Formula	Space group	System	Method	Remark	Electron work function [eV]	experimental value
Pd5Cu2Sb	I4/mmm	(100) surface, 8.1 Å film	GGA-PBEsol	-	4.88	-
Zr2PS2	R-3m	free-standing 2D crystal, 2-layer slab	r2SCAN+D3(BJ)	-	5.54	-
Ba2SrZn2Ga2	R-3m	(11-20) surface, 9.0 Å thick film	optB88-vdW	-	2.92	-
InSn3Se4	P4/mmm	(110) surface, 14.8 Å thick film	HSE03	-	4.12	-
ScZrZn3	Cmcm	(010) surface, 12.7 Å thick film	r2SCAN+D3(BJ)-ATM	-	3.08	-
Ta4N5	-	thin (100)-oriented layer, ca. 14 Å thick	r²SCAN	-	2.87	-
HfTa2MoC3	R3m	(11-20) surface, 4.7 Å film	r2SCAN+SOC	-	3.78	-
Sr2Sc2Bi2S	I4/mmm	(100) surface, 4.9 Å thick film	r²SCAN	-	2.51	-
Au3Ag	P6_3/mmc	(0001) surface, 7.2 Å thick film	GGA-PBEsol	-	5.28	-
Rh2ZnSn4	R-3m	(10-11) surface, 3.7 Å thick film	GGA-PBEsol	-	4.30	-
bcc Fe	Im-3m	(110) surface, 7.9 Å film	GGA-PBEsol	-	4.96	work function = 5.05 eV (bcc, single crystal, (110) face)
Ti2AgAl3	P3m1	(11-20) surface, 8.7 Å thick film	GGA-PBEsol	-	3.83	-
La2NiAu2	C2/m	(001) surface, 10.5 Å film	r²SCAN	-	2.88	-
MoIr2	Pnma	(100) surface, 4.8 Å thick film	HSE06	-	5.00	-
La3Ti2N6	I4/mmm	(101) surface, 11.6 Å thick film	HSE06	-	4.36	-
Sm2Fe2O3Se2	I4/mmm	(100) surface, 3.9 Å film	GGA-PBEsol	-	4.66	-
ScAgAs2	-	thin (101)-oriented layer, thickness ≈ 11 Å, indices referred to the ordered cell, Cd substituted for the outermost Ag	vdW-DF-C09	-	3.03	-
ZrNbMn4	P-3m1	(10-10) surface, 12.5 Å thick film	r²SCAN	-	3.90	-
Sc3NiAl3Si2	P-62m	(10-10) surface, 11.3 Å film	r²SCAN	-	3.42	-
AuAg	Pmma	(001) surface, 15.0 Å thick film	r²SCAN	-	4.95	-
Sc3SeS2	Immm	(001) surface, 22.2 Å thick film	HSE06	-	2.97	-
Nb2MoNi	P4/mmm	(110) surface, 4.5 Å thick film	GGA-PBEsol	-	4.35	-
B3N2As	I-4m2	(100) surface, 5.7 Å film	r²SCAN	doubtful	3.86	-
MgAuZn2	I-4m2	(100) surface, 6.1 Å film	rev-vdW-DF2	doubtful	4.25	-